When strontium zirconium trioxide (SrZrO$_3$) (Pm$\bar{3}$m, cubic) (using the SrTiO$_3$ cell parameters) is calculated with PBE, the CBM effective mass is 0.45 m_0.
We ran PBE on Sn2Cu (Fm-3m) and found that its isotropic shear modulus μ (Hill approximation) is 14.91 GPa, its Hill Young's modulus E$_H$ is 41.61 GPa, its elastic modulus C$_{11}$ is 108.1 GPa, its elastic modulus C$_{12}$ is 45.27 GPa, its elastic modulus C$_{44}$ is 8.59 GPa and its polycrystalline Poisson's ratio ν (Hill average) is 0.395.